orthorhombic FeNi (001) [Cccm], 6.2 Å thick film; RPBE; E_vac − E_F 3.61 eV
trigonal Mo₃TaS₄Se₄ [P3m1], neutral antisite molybdenum on the selenium sublattice (site 2 of 4), 36 atoms per supercell; optB88-vdW; DOS near E_F (about ±0.4 eV) 0.313 states/eV per atom